ordered W₀.₅Mo₀.₅O₃ (Pm), freestanding sheet, 1L nanosheet | PBE0@PBE (remark: doubtful) | valence band maximum below the vacuum level 10.24 eV
cubic Cs3AlF6 (Fm-3m), (110) surface, 9.8 Å film | r2SCAN+rVV10 | E_vac − E_CBM 1.30 eV
WPt₂ (Immm), Ta substituting for W, 1/9 substitution | PBEsol | energy of substitution -1.30 eV
TiTaGe₂Si₂ (F222) | PBE | V/N 15.4 Å^3/atom